Computed values

anatase TiO2 with 1 Zr for Ti in 16 formula units, stress-free, space group P-4m2, the ideal anatase cell's axes a ≤ b
functional: DFT (LDA)
remark: the same calculation in r2SCAN+rVV10 missed its lab check
frequency of the soft mode polarized along a: 240 1/cm
b-axis soft-mode frequency: 240 1/cm
soft TO mode frequency for E ∥ c: 333 1/cm
fractional soft-mode contribution to ε_ion along a: 0.57
soft-mode fraction of the ionic dielectric constant along b: 0.57
proportion of the ionic dielectric response along c arising from the soft phonon: 0.58

rutile-type TiO2, (101) film at +2% biaxial strain, space group P1, the ideal rutile cell's axes
functional: r2SCAN+rVV10
remark: this method missed its lab check; its symmetry isn't settled; r2SCAN+rVV10 missed a lab check of how strain shifts anatase's soft mode; undoped rutile TiO2 comes out much too soft
frequency of the soft mode polarized along a: 91 1/cm
b-axis soft-mode frequency: 81 1/cm
soft TO mode frequency for E ∥ c: 91 1/cm
fractional soft-mode contribution to ε_ion along a: 0.44
soft-mode fraction of the ionic dielectric constant along b: 0.16
proportion of the ionic dielectric response along c arising from the soft phonon: 0.50

rutile TiO2 with 2 Ti replaced by Al and 1 oxygen vacancy in a supercell of 16 formula units, lowest arrangement found, (100) film at 0% biaxial strain, space group Fmm2, the ideal rutile cell's axes
functional: DFT (LDA)
remark: the same calculation in r2SCAN+rVV10 missed its lab check; functionals give different space groups; r2SCAN+rVV10 missed a lab check of how strain shifts anatase's soft mode; undoped rutile TiO2 comes out much too soft
frequency of the soft mode polarized along a: 84 1/cm
b-axis soft-mode frequency: 84 1/cm
soft TO mode frequency for E ∥ c: 56 1/cm
fractional soft-mode contribution to ε_ion along a: 0.38
soft-mode fraction of the ionic dielectric constant along b: 0.38
proportion of the ionic dielectric response along c arising from the soft phonon: 0.71

rutile TiO2 with 2 Ti replaced by B and 1 oxygen vacancy in a supercell of 16 formula units, most stable configuration found, cell and ions fully relaxed, P1 symmetry, ideal rutile axes (a ≤ b)
functional: DFT-PBEsol
remark: the same calculation in r2SCAN+rVV10 missed its lab check; the cell is polar, so this may be a frozen ferroelectric's response; undoped rutile TiO2 comes out much too soft
frequency of the soft mode polarized along a: 80 1/cm
b-axis soft-mode frequency: 80 1/cm
soft TO mode frequency for E ∥ c: 99 1/cm
fractional soft-mode contribution to ε_ion along a: 0.13
soft-mode fraction of the ionic dielectric constant along b: 0.27
proportion of the ionic dielectric response along c arising from the soft phonon: 0.14

MgO (halite structure), (111) film clamped to the lattice of VN, space group R-3m, pseudocubic axes a ≤ b ≤ c
functional: DFT (LDA)
remark: the same calculation in r2SCAN+rVV10 missed its lab check; r2SCAN+rVV10 missed a lab check of how strain shifts anatase's soft mode
frequency of the soft mode polarized along a: 456 1/cm
b-axis soft-mode frequency: 456 1/cm
soft TO mode frequency for E ∥ c: 456 1/cm
fractional soft-mode contribution to ε_ion along a: 0.67
soft-mode fraction of the ionic dielectric constant along b: 0.67
proportion of the ionic dielectric response along c arising from the soft phonon: 0.67

anatase polymorph of TiO2 with 2 Al and 1 Mo incorporated substitutionally at Ti sites for every 16 formula units, lowest-energy configuration found, relaxed to zero stress, space group P-4m2, parent anatase axes with a ≤ b
functional: r2SCAN+rVV10
remark: this method missed its lab check
frequency of the soft mode polarized along a: 214 1/cm
b-axis soft-mode frequency: 214 1/cm
soft TO mode frequency for E ∥ c: 260 1/cm
fractional soft-mode contribution to ε_ion along a: 0.21
soft-mode fraction of the ionic dielectric constant along b: 0.21
proportion of the ionic dielectric response along c arising from the soft phonon: 0.13

anatase TiO2:La (2 La replacing Ti, 1 O vacancy, 24-formula-unit cell), energetically preferred among the configurations studied, free of stress, space group No. 25 (Pmm2), a ≤ b (ideal anatase host axes)
functional: r2SCAN+rVV10
remark: this method missed its lab check; the anatase cell is partly reconstructed; the cell is polar, so this may be a frozen ferroelectric's response; its symmetry isn't settled
frequency of the soft mode polarized along a: 169 1/cm
b-axis soft-mode frequency: 232 1/cm
soft TO mode frequency for E ∥ c: 277 1/cm
fractional soft-mode contribution to ε_ion along a: 0.12
soft-mode fraction of the ionic dielectric constant along b: 0.23
proportion of the ionic dielectric response along c arising from the soft phonon: 0.15

SrZrO3 perovskite, Pnma phase, (001) film biaxially strained by +2%, pseudocubic setting with a ≤ b
functional: r2SCAN+rVV10
remark: this method missed its lab check; r2SCAN+rVV10 missed a lab check of how strain shifts anatase's soft mode
frequency of the soft mode polarized along a: 120 1/cm
b-axis soft-mode frequency: 120 1/cm
soft TO mode frequency for E ∥ c: 114 1/cm
fractional soft-mode contribution to ε_ion along a: 0.29
soft-mode fraction of the ionic dielectric constant along b: 0.29
proportion of the ionic dielectric response along c arising from the soft phonon: 0.12

Ruddlesden-Popper Sr4Ti3O10 with 2 Al for Ti and 1 O vacancy in 2 formula units, lowest arrangement found, stress-free, space group Amm2, the ideal Ruddlesden-Popper cell's axes a ≤ b
functional: r2SCAN+rVV10
remark: this method missed its lab check
frequency of the soft mode polarized along a: 166 1/cm
b-axis soft-mode frequency: 166 1/cm
soft TO mode frequency for E ∥ c: 179 1/cm
fractional soft-mode contribution to ε_ion along a: 0.14
soft-mode fraction of the ionic dielectric constant along b: 0.14
proportion of the ionic dielectric response along c arising from the soft phonon: 0.30

rutile TiO2 codoped with 1 Sr_Ti and 2 F_O per 8 f.u., stress-free Imm2 phase, lowest-energy configuration sampled, parent rutile axes ordered a ≤ b
functional: DFT (LDA)
remark: the same calculation in r2SCAN+rVV10 missed its lab check; undoped rutile TiO2 comes out much too soft
frequency of the soft mode polarized along a: 32 1/cm
b-axis soft-mode frequency: 32 1/cm
soft TO mode frequency for E ∥ c: 239 1/cm
fractional soft-mode contribution to ε_ion along a: 0.11
soft-mode fraction of the ionic dielectric constant along b: 0.11
proportion of the ionic dielectric response along c arising from the soft phonon: 0.29

anatase TiO2 co-doped with 2 Al substituting for Ti and 2 interstitial Li per 8 formula units, lowest-energy configuration found, relaxed to zero stress, space group P-4m2, parent anatase axes with a ≤ b
functional: DFT (LDA)
remark: the same calculation in r2SCAN+rVV10 missed its lab check
frequency of the soft mode polarized along a: 81 1/cm
b-axis soft-mode frequency: 81 1/cm
soft TO mode frequency for E ∥ c: 166 1/cm
fractional soft-mode contribution to ε_ion along a: 0.22
soft-mode fraction of the ionic dielectric constant along b: 0.22
proportion of the ionic dielectric response along c arising from the soft phonon: 0.42

perovskite SrHfO3 with 1 Sr vacancy and 1 O vacancy in 8 formula units, lowest arrangement found, stress-free, space group Pm, pseudocubic axes a ≤ b ≤ c
functional: DFT (LDA)
remark: the same calculation in r2SCAN+rVV10 missed its lab check
frequency of the soft mode polarized along a: 229 1/cm
b-axis soft-mode frequency: 245 1/cm
soft TO mode frequency for E ∥ c: 197 1/cm
fractional soft-mode contribution to ε_ion along a: 0.18
soft-mode fraction of the ionic dielectric constant along b: 0.12
proportion of the ionic dielectric response along c arising from the soft phonon: 0.11

aluminum- and chlorine-doped TiO2 anatase (2 Al in place of titanium and 2 Cl in place of oxygen in 8 formula units), lowest-energy configuration found, relaxed to zero stress, space group P-1, parent anatase axes with a ≤ b
functional: r2SCAN+rVV10
remark: this method missed its lab check
frequency of the soft mode polarized along a: 288 1/cm
b-axis soft-mode frequency: 190 1/cm
soft TO mode frequency for E ∥ c: 175 1/cm
fractional soft-mode contribution to ε_ion along a: 0.40
soft-mode fraction of the ionic dielectric constant along b: 0.12
proportion of the ionic dielectric response along c arising from the soft phonon: 0.21

rutile TiO2, (110) film strained 25% of the way to the lattice of SnO2, space group Imma, the ideal rutile cell's axes a ≤ b
functional: r2SCAN+rVV10
remark: this method missed its lab check; functionals disagree on whether it's polar; its symmetry isn't settled; r2SCAN+rVV10 missed a lab check of how strain shifts anatase's soft mode; undoped rutile TiO2 comes out much too soft
frequency of the soft mode polarized along a: 123 1/cm
b-axis soft-mode frequency: 123 1/cm
soft TO mode frequency for E ∥ c: 18 1/cm
fractional soft-mode contribution to ε_ion along a: 0.44
soft-mode fraction of the ionic dielectric constant along b: 0.44
proportion of the ionic dielectric response along c arising from the soft phonon: 0.83

(Sc, F) co-substituted perovskite SrTiO3 (1 Sc on Ti sites and 1 F on O sites per 8 formula units), most stable configuration found, fully relaxed, monoclinic Cm, pseudocubic a ≤ b ≤ c
functional: DFT (LDA)
remark: the same calculation in r2SCAN+rVV10 missed its lab check; the cell is polar, so this may be a frozen ferroelectric's response; omits the quantum motion that keeps real SrTiO3 non-polar
frequency of the soft mode polarized along a: 79 1/cm
b-axis soft-mode frequency: 39 1/cm
soft TO mode frequency for E ∥ c: 39 1/cm
fractional soft-mode contribution to ε_ion along a: 0.28
soft-mode fraction of the ionic dielectric constant along b: 0.13
proportion of the ionic dielectric response along c arising from the soft phonon: 0.13

rutile TiO2 with 2 Sc for Ti and 1 O vacancy in 8 formula units, lowest arrangement found, (001) film at -2% biaxial strain, space group Imm2, the ideal rutile cell's axes a ≤ b
functional: DFT (LDA)
remark: the same calculation in r2SCAN+rVV10 missed its lab check; r2SCAN+rVV10 missed a lab check of how strain shifts anatase's soft mode; undoped rutile TiO2 comes out much too soft
frequency of the soft mode polarized along a: 220 1/cm
b-axis soft-mode frequency: 220 1/cm
soft TO mode frequency for E ∥ c: 273 1/cm
fractional soft-mode contribution to ε_ion along a: 0.16
soft-mode fraction of the ionic dielectric constant along b: 0.16
proportion of the ionic dielectric response along c arising from the soft phonon: 0.42

lanthanum- and fluorine-doped TiO2 anatase (1 La in place of titanium and 1 F in place of oxygen in 16 formula units), lowest-energy configuration found, zero stress, space group Pm, axes of the ideal anatase cell with a ≤ b
functional: DFT-PBEsol
remark: the same calculation in r2SCAN+rVV10 missed its lab check; the cell is polar, so this may be a frozen ferroelectric's response
frequency of the soft mode polarized along a: 232 1/cm
b-axis soft-mode frequency: 238 1/cm
soft TO mode frequency for E ∥ c: 298 1/cm
fractional soft-mode contribution to ε_ion along a: 0.30
soft-mode fraction of the ionic dielectric constant along b: 0.39
proportion of the ionic dielectric response along c arising from the soft phonon: 0.32

rutile TiO2 with 1 Ti replaced by Mg and 1 oxygen vacancy in a supercell of 8 formula units, coherent epitaxial (101) film on IrO2, most stable of the arrangements tested, P1 structure, in the ideal rutile frame
functional: r2SCAN+rVV10
remark: this method missed its lab check; for one orientation of the dopants; r2SCAN+rVV10 missed a lab check of how strain shifts anatase's soft mode; undoped rutile TiO2 comes out much too soft
frequency of the soft mode polarized along a: 92 1/cm
b-axis soft-mode frequency: 225 1/cm
soft TO mode frequency for E ∥ c: 122 1/cm
fractional soft-mode contribution to ε_ion along a: 0.16
soft-mode fraction of the ionic dielectric constant along b: 0.22
proportion of the ionic dielectric response along c arising from the soft phonon: 0.24

CaTiO3 perovskite (1 Ca_Ti + 1 O vacancy per 8 f.u.), lowest-energy configuration found, zero stress, space group P1, pseudocubic axes with a ≤ b ≤ c
functional: r2SCAN+rVV10
remark: this method missed its lab check; the cell is polar, so this may be a frozen ferroelectric's response
frequency of the soft mode polarized along a: 80 1/cm
b-axis soft-mode frequency: 65 1/cm
soft TO mode frequency for E ∥ c: 100 1/cm
fractional soft-mode contribution to ε_ion along a: 0.24
soft-mode fraction of the ionic dielectric constant along b: 0.09
proportion of the ionic dielectric response along c arising from the soft phonon: 0.28

rutile TiO2 with 2 Ti replaced by Al and 1 oxygen vacancy in a supercell of 16 formula units, epitaxial (110) film at 50% of the coherent strain on SnO2, lowest in energy of the configurations tested, space group Cm, referred to ideal rutile axes, a ≤ b
functional: DFT (LDA)
remark: the same calculation in r2SCAN+rVV10 missed its lab check; the rutile cell can't hold a distortion that may lower it; for one orientation of the dopants; the cell is polar, so this may be a frozen ferroelectric's response; r2SCAN+rVV10 missed a lab check of how strain shifts anatase's soft mode; undoped rutile TiO2 comes out much too soft
frequency of the soft mode polarized along a: 53 1/cm
b-axis soft-mode frequency: 53 1/cm
soft TO mode frequency for E ∥ c: 62 1/cm
fractional soft-mode contribution to ε_ion along a: 0.49
soft-mode fraction of the ionic dielectric constant along b: 0.49
proportion of the ionic dielectric response along c arising from the soft phonon: 0.38

rutile TiO2 with 1 Ti replaced by Mg and 1 oxygen vacancy in a supercell of 8 formula units, lowest-energy config. found, (110) film strained to match RuO2, s.g. P1, ideal rutile axes a ≤ b
functional: DFT-PBEsol
remark: the same calculation in r2SCAN+rVV10 missed its lab check; for one orientation of the dopants; the cell is polar, so this may be a frozen ferroelectric's response; r2SCAN+rVV10 missed a lab check of how strain shifts anatase's soft mode; undoped rutile TiO2 comes out much too soft
frequency of the soft mode polarized along a: 46 1/cm
b-axis soft-mode frequency: 94 1/cm
soft TO mode frequency for E ∥ c: 46 1/cm
fractional soft-mode contribution to ε_ion along a: 0.21
soft-mode fraction of the ionic dielectric constant along b: 0.36
proportion of the ionic dielectric response along c arising from the soft phonon: 0.58

RP-structured Ba3Zr2O7, stress-free, space group Cmcm, the ideal Ruddlesden-Popper cell's axes a ≤ b
functional: DFT-PBEsol
remark: the same calculation in r2SCAN+rVV10 missed its lab check; functionals give different space groups
frequency of the soft mode polarized along a: 94 1/cm
b-axis soft-mode frequency: 94 1/cm
soft TO mode frequency for E ∥ c: 125 1/cm
fractional soft-mode contribution to ε_ion along a: 0.29
soft-mode fraction of the ionic dielectric constant along b: 0.29
proportion of the ionic dielectric response along c arising from the soft phonon: 0.12

(Y, Al) co-substituted perovskite SrTiO3 (3 Y on Sr sites and 3 Al on Ti sites per 8 formula units), SQS, no configurational averaging, zero stress, space group: P1, pseudocubic axes: a ≤ b ≤ c
functional: r2SCAN+rVV10
remark: this method missed its lab check; the cell is polar, so this may be a frozen ferroelectric's response; omits the quantum motion that keeps real SrTiO3 non-polar
frequency of the soft mode polarized along a: 91 1/cm
b-axis soft-mode frequency: 62 1/cm
soft TO mode frequency for E ∥ c: 207 1/cm
fractional soft-mode contribution to ε_ion along a: 0.36
soft-mode fraction of the ionic dielectric constant along b: 0.16
proportion of the ionic dielectric response along c arising from the soft phonon: 0.13

Ti-site co-substituted SrTiO3 perovskite (1 Zn + 2 Nb, 8-f.u. cell), lowest-energy configuration found, zero stress, space group P1, pseudocubic axes with a ≤ b ≤ c
functional: DFT-PBEsol
remark: the same calculation in r2SCAN+rVV10 missed its lab check; functionals give different space groups; the cell is polar, so this may be a frozen ferroelectric's response; omits the quantum motion that keeps real SrTiO3 non-polar
frequency of the soft mode polarized along a: 58 1/cm
b-axis soft-mode frequency: 58 1/cm
soft TO mode frequency for E ∥ c: 93 1/cm
fractional soft-mode contribution to ε_ion along a: 0.59
soft-mode fraction of the ionic dielectric constant along b: 0.13
proportion of the ionic dielectric response along c arising from the soft phonon: 0.13